Calculated properties

PET-OMat-S (machine-learned potential) predicts that FeNiB2 (I-4m2) (+1.2% biaxial strain in the (100) plane) has an energy relative to the unstrained cell of 2.969 meV/atom and a mean in-plane stress, positive in tension of 4.912 GPa.

PBE+D3(BJ) gives CdI2-type stannic selenide (shear strain of +3% between the [1-100] and [11-20] directions) an energy relative to the unstrained cell of 2.686 meV/atom and a shear stress of 1.117 GPa.

GGA-PBEsol gives C15 Laves phase BaPd$_{2}$ (Fd-3m) (+2.4% isotropic strain within the (001) plane) an energy relative to the unstrained cell of 6.543 meV/atom and a mean in-plane stress, positive in tension of 2.187 GPa.

GGA-PBE gives Ta$_{3}$NbO$_{10}$ (tantalum niobium oxide) (Pm) (-2.4% isotropic strain within the (010) plane) an energy relative to the unstrained cell of 30.52 meV/atom and a mean in-plane stress, positive in tension of -14.95 GPa.

GGA-PBEsol gives SnSi$_{3}$ (tin silicide) (R3m) (+3% isotropic strain within the (0001) plane) an energy relative to the unstrained cell of 20.78 meV/atom and a mean in-plane stress, positive in tension of 4.483 GPa.

LDA predicts that TiMo7 (C2/m) (-3% uniaxial strain along [001]) (remark: doubtful) has an energy relative to the unstrained cell of 12.46 meV/atom.

PET-OMat-S (machine-learned potential) predicts that intermetallic Mn$_{2}$IrCo (C2/m) (+1% isotropic strain within the (001) plane) (remark: not the ground state) has an energy relative to the unstrained cell of 1.768 meV/atom and a mean in-plane stress, positive in tension of 1.993 GPa.

r²SCAN gives Cd$_{4}$SeTe$_{3}$ (Cm) (+2.4% isotropic strain within the (100) plane) (remark: doubtful) an energy relative to the unstrained cell of 8.076 meV/atom.

r²SCAN gives CuCd (Pm-3m) (+1% biaxial strain in the (001) plane) (remark: doubtful) an energy relative to the unstrained cell of 1.259 meV/atom.

PET-OMAD-S (machine-learned potential) gives SrSnNbTiO$_{6}$ (F-43m) (+1.5% isotropic strain within the (001) plane) an energy relative to the unstrained cell of 6.105 meV/atom and a mean in-plane stress, positive in tension of 5.124 GPa.

PET-OMat-S (machine-learned potential) predicts that TiO2(B) (C2/m) (+3% biaxial strain in the (001) plane, other dimensions held) has an energy relative to the unstrained cell of 27.12 meV/atom and a mean in-plane stress, positive in tension of 10.83 GPa.

r²SCAN predicts that intermetallic Ba$_{3}$Sn$_{2}$ (P4$_{3}$2$_{1}$2) (uniaxial strain ε = -0.5% along [001]) has an energy relative to the unstrained cell of 0.189 meV/atom and a uniaxial stress, positive in tension of -0.235 GPa.

GGA-PBEsol predicts that ZnGaAlO4 (R3m) (+2.25% shear strain between [11-20] and [1-100]) has an energy relative to the unstrained cell of 0.797 meV/atom and a shear stress of 1.098 GPa.

PET-OMAD-S (machine-learned potential) gives α-elemental tin (under uniaxial strain of +1.6% in the [001] direction, other dimensions fixed) an energy relative to the unstrained cell of 1.682 meV/atom and a uniaxial stress, positive in tension of 0.917 GPa.

Tersoff (force field) gives GeSi$_{2}$ (C2/m) (uniaxial strain ε = +2.4% along [100]) an energy relative to the unstrained cell of 5.882 meV/atom and a uniaxial stress, positive in tension of 3.772 GPa.

r²SCAN gives Y2ScAlN4 (R-3m) (+1.5% biaxial strain in the (10-10) plane) an energy relative to the unstrained cell of 6.078 meV/atom and a mean in-plane stress, positive in tension of 5.153 GPa.

optB88-vdW predicts that SnGeO$_{2}$ (P4/nmm) (uniaxial strain ε = +2% along [110]) has an energy relative to the unstrained cell of 3.656 meV/atom and a uniaxial stress, positive in tension of 3.286 GPa.

MACE-MPA-0+D3(BJ) (machine-learned potential) predicts that Mg$_{7}$ZnO$_{8}$ (magnesium zinc oxide) (P2/m) (+3% isotropic strain within the (010) plane) has an energy relative to the unstrained cell of 18.30 meV/atom and a mean in-plane stress, positive in tension of 9.969 GPa.

GGA-PBE gives KBiTe$_{2}$ (potassium bismuth telluride) (R-3m) ((0001)-plane biaxial strain: +1.6%, cell clamped out of plane) an energy relative to the unstrained cell of 3.556 meV/atom and a mean in-plane stress, positive in tension of 0.906 GPa.

MACE-MPA-0 (machine-learned potential) gives intermetallic Ru$_{2}$PtNi (P4mm) (-2.4% isotropic strain within the (001) plane) an energy relative to the unstrained cell of 20.76 meV/atom and a mean in-plane stress, positive in tension of -10.64 GPa.

GGA-PBEsol predicts that intermetallic Co$_{3}$Pd (R-3m) (-3% isotropic strain within the (0001) plane) (remark: doubtful) has an energy relative to the unstrained cell of 35.20 meV/atom.

PET-OMat-S (machine-learned potential) predicts that intermetallic Pd$_{4}$Au$_{3}$Ag$_{2}$Sn$_{3}$ (P-3m1) (-2.4% isotropic strain within the (11-20) plane) has an energy relative to the unstrained cell of 9.135 meV/atom and a mean in-plane stress, positive in tension of -3.619 GPa.

LDA gives GaAl$_{3}$O$_{6}$ (gallium aluminum oxide) (R-3) (+2% isotropic strain within the (0001) plane) an energy relative to the unstrained cell of 12.10 meV/atom and a mean in-plane stress, positive in tension of 10.25 GPa.

PET-OMat-S (machine-learned potential) gives InGa$_{3}$Al$_{2}$N$_{6}$ (indium gallium aluminum nitride) (Cm) (shear strain of +1.12% between the [100] and [010] directions) an energy relative to the unstrained cell of 0.448 meV/atom and a shear stress of 1.083 GPa.

LDA gives alpha-tin(II) oxide (+1.5% isotropic strain within the (001) plane) an energy relative to the unstrained cell of 4.101 meV/atom and a mean in-plane stress, positive in tension of 2.713 GPa.

PET-OMAD-S (machine-learned potential) gives InGaAsSb (Pmm2) (-2.4% uniaxial strain along [100]) an energy relative to the unstrained cell of 3.112 meV/atom and a uniaxial stress, positive in tension of -1.446 GPa.

PET-OMAD-S (machine-learned potential) gives Sn$_{2}$SiGe$_{3}$ (P3m1) ((0001)-plane biaxial strain: +1.5%, cell clamped out of plane) an energy relative to the unstrained cell of 4.731 meV/atom and a mean in-plane stress, positive in tension of 1.872 GPa.

GGA-PBEsol predicts that Cd$_{7}$ZnS$_{4}$Te$_{4}$ (R3m) (uniaxial strain ε = +2% along [0001]) has an energy relative to the unstrained cell of 2.087 meV/atom and a uniaxial stress, positive in tension of 1.290 GPa.

CHGNet 0.3.0+D3(BJ) (machine-learned potential) predicts that rhombohedral barium metatitanate (-0.8% isotropic strain within the (10-10) plane) has an energy relative to the unstrained cell of 0.620 meV/atom and a mean in-plane stress, positive in tension of -0.778 GPa.

SevenNet-0 (machine-learned potential) gives A15 vanadium-gallium (shear strain of +5.4% between the [001] and [110] directions) an energy relative to the unstrained cell of 5.871 meV/atom and a shear stress of 2.551 GPa.

GFN1-xTB (tight binding) gives an isolated sheet of TiMo$_{3}$S$_{6}$Se$_{2}$ (strained +3% along both in-plane axes) an energy relative to the unstrained cell of 13.93 meV/atom and a mean in-plane stress, positive in tension of 2.274 N/m.

GGA-PBE predicts that LaCu$_{2}$InO$_{4}$ (lanthanum copper indium oxide) (C2/m) (-1% isotropic strain within the (001) plane) has an energy relative to the unstrained cell of 1.494 meV/atom and a mean in-plane stress, positive in tension of -1.448 GPa.